crystal; symmetry; case; theory; remark; result
amorphous In-Ga-O with In:Ga = 3:1; -; O atom (neighbours Ga at 1.90 Å (which has 4 O), In at 2.11 Å (5 O), In at 2.25 Å (6 O), In at 2.33 Å (6 O)), non-defective cell, melt-quench realization 3, spectrum broadened by 1 eV, photon energies calibrated using the experimental ZnO peak; r²SCAN with half a core hole; "such values missed their lab check; a learned potential made the glass"; "leading-edge position of the O K-edge XAS at σ_abs = 0.25 Mb 532.44 eV; O K-edge absorption centroid position in the 528–548 eV window 538.41 eV; photon energy of the 1st of 2 absorption maxima at the oxygen K edge 535.0 eV; energy position of oxygen K-edge XANES peak 2 of 2 537.2 eV"
one calcium atom on free-standing monolayer 1H-WSe2 with one tungsten vacancy; -; -; r²SCAN+rVV10; "not checked against measurements; a trap on the path costs more to leave; from below, a trap on the path costs more to leave; assumes that the spin changes freely; leaving the opening costs more"; "energy barrier for penetration through the sheet from above, measured from the landing site 0.54 eV; penetration barrier from below, relative to the landing site 0.54 eV"
aluminum nitride; P63mc, no. 186; aluminum vacancy at the mixed (a+c) threading dislocation, 1/3⟨11-23⟩(1-100) slip system, dislocation line along [0001], lowest-energy core configuration found, 1 defect per 10.0 Å of dislocation length; r2SCAN; not checked against measurements; "charge transition level ε(+1/0) at the dislocation core, relative to the bulk VBM 1.26 eV; charge transition level ε(0/-1) at the dislocation core, relative to the bulk VBM 1.40 eV; charge transition level ε(-1/-3) at the dislocation core, relative to the bulk VBM 3.01 eV; bulk defect level (+1/0) above Ev 0.36 eV; bulk defect level (0/-1) above Ev 1.51 eV; bulk defect level (-1/-2) above Ev 1.90 eV"
short-circuited Mo(110)/Pca2_1-Hf0.5Zr0.5O2(001)/Mo(110) heterostructure; -; 8 cation planes thick, ordered alloy, bcc Mo strained to fit the film, abrupt single-domain model, polarization counted from cubic fluorite, with 1/2 O removed for each outermost cation at its top interface, polarized away from the top interface; RPBE on r²SCAN+rVV10 geometries; not checked against measurements; out-of-plane electric field in the film (negative when opposite to the polarization) -0.2 MV/cm
the reaction Ru(chd)(CO)3(g) + 3 N2O(g) → Ru(s) + C6H6(g) + 3 CO2(g) + H2(g) + 3 N2(g); -; chd: 1,3-cyclohexadiene; RPBE//rev-vdW-DF2; this method missed its lab check, putting depositions too far uphill; "electronic energy change of the reaction, ΔE -8.20 eV; reaction Gibbs energy at 200 °C with all gaseous species at partial pressures of 1 bar -10.99 eV; reaction Gibbs energy at 300 °C with all gaseous species at partial pressures of 1 bar -11.50 eV; reaction Gibbs energy at 400 °C with all gaseous species at partial pressures of 1 bar -12.01 eV"
gas-phase reaction SiH3I → SiHI + H2; -; -; optB88-vdW//PBE0-D3(BJ); not checked against measurements; enthalpy change for the reaction at 298 K 167.4 kJ/mol
a-HfO2 with a surface OH coverage of 6.7 per nm²; -; "reaction O-H* + HfCp(NMe2)3 → O-Hf(C5H5)(NMe2)2* + HNMe2 (HfCp(NMe2)3 = (cyclopentadienyl)tris(dimethylamido)hafnium) at a full inhibitor layer of butylphosphonic acid (bound by BuPO3H2 + OH* → PC4H10O3* + H2O; 3.3 per nm²), supercell area 1.19 nm², p_gas = 10 Pa"; transition-state theory on rev-vdW-DF2//r²SCAN+rVV10; "not checked against measurements; from a constrained structure, not a true saddle; one patch of a glass that a learned potential made; the final products' energy is unknown; with estimated vibrations"; "log10 of the site-normalized net reaction rate in s⁻¹ at 150 °C, with competing channels neglected -58.0; log10 of the site-normalized net reaction rate in s⁻¹ at 250 °C, with competing channels neglected -48.3; log10 of the site-normalized net reaction rate in s⁻¹ at 350 °C, with competing channels neglected -41.7"
a shorted capacitor of polar (Pca21) ZrO2 (001) between Zr(0001) electrodes; -; 8 cation planes thick, hcp Zr strained to fit the film, abrupt single-domain model, polarization counted from cubic fluorite; TASK on r²SCAN+rVV10 geometries; "the same calculation in HSE06 missed its lab check; the electrode is strained by up to 6.2%; an electrode reconstructed"; "n-type Schottky barrier with polarisation pointing away from the interface 0.78 eV; conduction-band offset from the electrode Fermi level (P toward the interface) 0.92 eV; hole Schottky barrier height with polarization pointing away from the interface 4.30 eV; depth of the valence-band maximum below the electrode Fermi level (P toward the interface) 4.16 eV"